Computed values

Compound & System & Theory & Platinum–carbon distance for the bond that the reaction cleaves [Å] & Pt-C Mayer bond order (bond broken by the reaction) & Hydrogen–oxygen distance for the bond that the reaction cleaves [Å] & H-O Mayer bond order (bond broken by the reaction) & r(Pt–O) for the bond made in the reaction [Å] & Pt-O Mayer bond order (bond formed by the reaction) \\
\hline
the reactant complex of the gas-phase protolysis Pt(CH2CHCH2)2 + HCOOH → Pt(CH2CHCH2)(HCOO) + CH3CHCH2 & singlet & ωB97X-D3(BJ) & 2.12 & 1.77 & 0.99 & 0.86 & 3.35 & 0.00 \\